## LiMnTe2 [P-3m1]
r2SCAN results
heat of formation: -0.71 eV atom⁻¹